When the (13-41) facet of In7Te10 in No. 155 is calculated with r2SCAN+rVV10 (remark: perhaps lowered by a distortion), the specific surface energy is 0.42 J m-2.
When the (001) facet of VCr2 in No. 139 is calculated with r²SCAN, the specific surface energy is 2.43 J m-2.
When the (011) facet of Na5NdO4 in No. 71 is calculated with r²SCAN (remark: may be polar), the specific surface energy is 0.71 J m-2.
We ran r²SCAN on the (100) facet of Ca4La6IrPd39Al10 in No. 25 and found that its specific surface energy is 1.33 J m-2.
We ran r²SCAN on the (10-10) facet of langasite-type La3Ga5GeO14 and found that its specific surface energy is 1.09 J m-2.
We ran r2SCAN+U on the (01-15) facet of SrNi4O8 in No. 166 and found that its specific surface energy is 0.88 J m-2.
We ran r²SCAN on the (301) facet of ZnAl2As2Te in No. 20 and found that its specific surface energy is 0.65 J m-2.
When the (211) facet of Zr2MnGe2 in No. 127 is calculated with r²SCAN, the specific surface energy is 1.54 J m-2.
When the (010) facet of K5SnO3 in No. 12 is calculated with r2SCAN+rVV10, the specific surface energy is 0.26 J m-2.
We ran r²SCAN on the (010) facet of NiAs2 in No. 61 (no spin) and found that its specific surface energy is 0.87 J m-2.
When the (100) facet of CaZrN2 in No. 141 is calculated with r²SCAN, the specific surface energy is 0.86 J m-2.
When the (10-1) surface of Sb4As2Se3 in C2/m is calculated with r2SCAN+rVV10, the specific surface energy is 0.22 J m-2.
We ran r²SCAN on the (011) surface of Tl11AuPa4F32 in P1 (remark: perhaps lowered by a distortion) and found that its specific surface energy is 0.19 J m-2.
We ran r²SCAN on the (111) facet of Zr2VAl3 in No. 63 and found that its specific surface energy is 2.00 J m-2.
When the (010) facet of CdInF3 in No. 62 is calculated with r2SCAN+rVV10, the specific surface energy is 0.44 J m-2.
We ran r²SCAN on the (170) surface of TiTaB3 in Cmcm and found that its specific surface energy is 3.32 J m-2.